DFT results

Ba2Mg2B2TeO10 [Cmce] by DFT-HSE06 → calculated minimum direct energy gap 5.21 eV, calculated Eg^SOC 5.14 eV, calculated minimum direct band gap with spin-orbit coupling 5.21 eV
OsOCl3 [P42/mnm] by DFT-HSE06 → calculated minimum direct energy gap 1.35 eV
HfTeSe4 [P2/m] by DFT-HSE06 → calculated minimum direct energy gap 1.22 eV, calculated Eg^SOC 1.07 eV, calculated minimum direct band gap with spin-orbit coupling 1.07 eV
KLaTe4 [P4/nbm] by DFT-HSE06 → calculated minimum direct energy gap 1.82 eV, calculated Eg^SOC 0.92 eV, calculated minimum direct band gap with spin-orbit coupling 1.71 eV
KAuS [Cmcm] by DFT-HSE06 → calculated minimum direct energy gap 3.25 eV, calculated Eg^SOC 2.83 eV, calculated minimum direct band gap with spin-orbit coupling 3.08 eV
C16H13BrFN3O2S [P-1] by DFT-HSE06 → calculated minimum direct energy gap 2.99 eV, calculated Eg^SOC 2.94 eV
Li2AgBr2Cl [Cmc21] by DFT-HSE06 → calculated minimum direct energy gap 4.61 eV, calculated Eg^SOC 4.57 eV
LiOsCl6 [C2/m] by r2SCAN+rVV10 → calculated minimum direct energy gap 0.92 eV, calculated Eg^SOC 0.82 eV
lead pyroarsenate [C2/m] by DFT-HSE06 → calculated minimum direct energy gap 3.66 eV, calculated Eg^SOC 3.38 eV, calculated minimum direct band gap with spin-orbit coupling 3.44 eV
YAuTe2 [P-421m] by DFT-HSE06 → calculated minimum direct energy gap 0.85 eV, calculated Eg^SOC 0.60 eV, calculated minimum direct band gap with spin-orbit coupling 0.60 eV
pyrite-type osmium diselenide by DFT-HSE06 → calculated minimum direct energy gap 0.64 eV, calculated Eg^SOC 0.35 eV, calculated minimum direct band gap with spin-orbit coupling 0.35 eV
K2NiPd2O6 [C2/m] by DFT-HSE06 → calculated minimum direct energy gap 2.82 eV
C12H9ClN4OS [P-1] by DFT-HSE06 → calculated minimum direct energy gap 3.13 eV, calculated Eg^SOC 3.10 eV
Li2Tl2MgF6 [R-3m] by DFT-HSE06 → calculated minimum direct energy gap 5.59 eV, calculated Eg^SOC 5.38 eV, calculated minimum direct band gap with spin-orbit coupling 5.38 eV
SrBiCuOSe2 [P21/m] by DFT-HSE06 → calculated minimum direct energy gap 2.00 eV, calculated Eg^SOC 1.40 eV, calculated minimum direct band gap with spin-orbit coupling 1.55 eV
Li3Cr2NpS6 [C2/m] by DFT-HSE06 → calculated minimum direct energy gap 1.63 eV
C12H10O4PbS2 [C2/c] by DFT-HSE06 → calculated minimum direct energy gap 2.53 eV, calculated Eg^SOC 2.49 eV, calculated minimum direct band gap with spin-orbit coupling 2.51 eV
Na2ZnBr4 [Pnma] by DFT-HSE06 → calculated minimum direct energy gap 5.13 eV, calculated Eg^SOC 4.96 eV, calculated minimum direct band gap with spin-orbit coupling 4.96 eV
TlErSnCl6 [P312] by DFT-HSE06 (remark: 4f levels left out) → calculated minimum direct energy gap 4.54 eV
C8H8CuN2O6 [P21/c] by DFT-HSE06 → calculated minimum direct energy gap 4.77 eV
lithium potassium tungstate [Cc] by DFT-HSE06 → calculated minimum direct energy gap 6.76 eV, calculated Eg^SOC 6.66 eV, calculated minimum direct band gap with spin-orbit coupling 6.75 eV
VBO4 [P-1] by DFT-HSE06 → calculated minimum direct energy gap 4.23 eV, calculated Eg^SOC 4.18 eV
Mg2ScO2(PO4) [C2/c] by DFT-HSE06 → calculated minimum direct energy gap 6.61 eV, calculated Eg^SOC 6.50 eV
Li3CuO2F2 [Cmmm] by DFT-HSE06 → calculated minimum direct energy gap 3.26 eV, calculated Eg^SOC 2.97 eV
RbLiErCl5 [C2/c] by r2SCAN+rVV10 (remark: 4f levels left out) → calculated minimum direct energy gap 5.53 eV
LaHoPdSe3 [P21/m] by DFT-HSE06 (remark: 4f levels left out) → calculated minimum direct energy gap 0.55 eV
K3PO3S [P21/m] by DFT-r2SCAN → calculated minimum direct energy gap 4.59 eV
GdSc3(BO3)4 [R32] by DFT-HSE06 → calculated minimum direct energy gap 6.72 eV
RbPb2CeCl8 [P2/m] by DFT-HSE06 → calculated minimum direct energy gap 4.12 eV
Tl5Ag3(P2S6)2 [C2/c] by DFT-HSE06 → calculated minimum direct energy gap 2.60 eV, calculated Eg^SOC 2.44 eV, calculated minimum direct band gap with spin-orbit coupling 2.49 eV
C8H7FO3 [C2] by DFT-HSE06 → calculated minimum direct energy gap 4.53 eV, calculated Eg^SOC 4.44 eV
SnTeS4 [P2/m] by DFT-HSE06 → calculated minimum direct energy gap 1.68 eV, calculated Eg^SOC 1.28 eV, calculated minimum direct band gap with spin-orbit coupling 1.62 eV